Simulation summary

| Compound | Space group | Case | Method | Remark | Result |
|---|---|---|---|---|---|
| Mg6SSe5 | Cm, #8 | - | PET-MAD-S 1.6 (machine-learned potential) | - | ΔEf -1.51 eV/atom |
| ScBiSe2Te | - | sheet | DFT (LDA) | doubtful | ionization potential 6.40 eV |
| Li4BaNaSi2 | P2_1/m, #11 | (2+2) SL | PET-MAD-S 1.6 (machine-learned potential) | doubtful: it relaxed to a cell whose proportions differ from the given one's by over 8% | bulk modulus K 24 GPa |
| ZrTiBr2 | - | sheet, two layers, parallel, Br over Br | LDA (VWN) | - | computed bandgap energy 0.00 eV |
| IrNiPtCu3 | P3m1, #156 | (2+2) SL | DFT (r2SCAN) | - | total magnetic moment per atom 0.24 μ_B/atom |
| InSbTe3 | - | atomically thin sheet, bilayer, 0° twist, Te atop Sb | PBE+D3(BJ) | - | interlayer binding energy Eb of the two sheets 0.419 J m⁻² |
| RuFe2 | Fmmm, #69 | - | RPBE | - | density of states N(E) averaged over approximately EF ± 0.4 eV 1.028 states/eV per atom; spin polarization near the Fermi level 9.28 %; largest local magnetic moment (spin contribution) 2.662 μ_B |
| H2CaCdO2Cl2 | P3m1, #156 | (3+3) SL | DFT (r2SCAN) | - | D_calc 3.453 g/cm^3; mean nearest-neighbor separation 1.730 angstrom; unit-cell edge length a 3.781 angstrom; c 30.01 angstrom; mean Cd–neighbor distance (3 nearest neighbors) 2.295 angstrom; mean Ca–neighbor distance (3 nearest neighbors) 2.309 angstrom |